DFT results

We ran r2SCAN+rVV10 on sphalerite-structure GaN:(Zn,Ge) with 25 at.% Zn and 25 at.% Ge relative to all cations (no applied stress, one SQS realization with cell contents Ga24Zn12Ge12N48) (remark: not checked against measurements) and found that its ΔE relative to wurtzite is 1.2 meV per formula unit.
When sphalerite-structure GaN:(Li,P) with 12.5 at.% Li and 12.5 at.% P relative to all cations (no applied stress, one SQS realization with cell contents Ga36Li6P6N48) is calculated with PBEsol (remark: not checked against measurements), the ΔE relative to wurtzite is -78.8 meV per formula unit.
When AlN in the NaCl (B1) structure containing 8.33% strontium and 8.33% zirconium on the metal sites (no applied stress, one SQS realization with cell contents Al40Sr4Zr4N48) is calculated with r2SCAN (remark: the same calculation in r2SCAN+rVV10 missed its lab check), the ΔE relative to wurtzite is 422.7 meV per formula unit.
We ran HSE06 on r2SCAN+rVV10 geometries on vacancy-compensated Ga-doped rocksalt ZnO (Ga on 12.5% and vacancies on 6.25% of all cation sites) (no applied stress, one SQS realization with cell contents Zn39Ga6O48) (remark: the same calculation in r2SCAN+rVV10 missed its lab check) and found that its ΔE relative to wurtzite is 176.1 meV per formula unit.